Calculated properties

With the study of adsorption in HSE06 (starting from r²SCAN's structures), we obtain for the (0001) surface of Ba6Lu2W3O18 in R-3m an adsorption energy of OH by HSE06 of 2.35 eV.

Calculations on the (1 1 1) surface of cubic La3YO6 in Ia-3, No. 206 with the study of adsorption in HSE06 (starting from r²SCAN's structures) yield an adsorption energy of OH by HSE06 of 1.00 eV.